DFT results

stoiberite (V2Cu5O10) by r2SCAN+U => calculated Kane energy parameter of the lowest vertical band-to-band transition 0.06 eV, calculated energy of the absorption threshold above the fundamental gap 0.44 eV, birefringence value (Δn) at λ = 589 nm 0.167, real part of the complex refractive index at 589 nm 2.80
orthorhombic Zn3HgTe4 (space group #31) by MPB, on r2SCAN+rVV10 with the gap of HSE06 => shortest anomalous-dispersion wavelength λ_min of a waveguide 915 nm
hexagonal MoTiN2 (space group #187), non-spin-polarized by r2SCANh => V/N 10 Å3/atom
Cd3ZnSe4 (space group P-43m) by DD-r2SCANH with spin-orbit coupling => DD-r²SCANH Eg(min. direct) − Eg(fundamental) 0.00 eV
rocksalt SrSe by perturbation theory (r2SCAN) => ε∞ used in AMSET 4.7
monoclinic In2Cu2TeS3 (space group #5) by DFT (r2SCAN) => max. principal κL (300 K, BTE, r2SCAN) 6.60 W/m-K
MnFeB2 (space group Pmc21), double counting: fixed, bands: r2scan, kelvin: 600 by r2SCAN+DMFT at 600 K with a fixed double counting, paramagnetic, with an assumed rate for phonons => paramagnetic-state electrical resistivity at 600 K from dynamical mean-field theory 99 μΩ cm
tetragonal InAg2BS4 (space group #82) by r2SCAN+rVV10 => net magnetic moment μ 0.0 μB/atom
hexagonal SnPu2 (space group #194) by DFT (r2SCAN) => TD-DFT optical penetration depth δp at λ = 30.4 nm 14.7 nm, TD-DFT optical penetration depth δp at λ = 58.4 nm 15.7 nm, TD-DFT reflectivity R at λ = 30.4 nm 1 %, TD-DFT reflectivity R at λ = 58.4 nm 2.1 %
orthorhombic Rh5W (space group #63) by DFT (r2SCAN) => E_form -0.2 eV per atom
Ga2GeO5 (space group P-1), temperature: 300 by DFT (r2SCAN) => max. principal κL (300 K, BTE, r2SCAN) 11.52 W/m-K, isotope-pure κph at T = 300 K, averaged over directions (BTE, r2SCAN) 9.79 W/m-K, τ_4ph⁻¹/τ_tot⁻¹ for heat-carrying modes (r2SCAN-BTE, T = 300 K) 3.6 %, phonon mean-free-path at a normalised accumulated thermal conductivity of 0.5 at 300 K (Peierls–Boltzmann equation, r²SCAN) 95.0 nm, aa component of the lattice thermal conductivity tensor at 300 K (BTE with r2SCAN force constants) 10.38 W/m-K, b-axis lattice thermal conductivity at 300 K from the Boltzmann transport equation with r2SCAN 8.56 W/m-K
monoclinic Au2CuLa2 (space group #12), O(i) by DFT (r2SCAN) => O–host binding energy for a single guest atom 5.11 eV, volume change on inserting one O atom 2.6 Å^3, net spin moment change of the simulation cell after inserting one oxygen atom 0.00 μB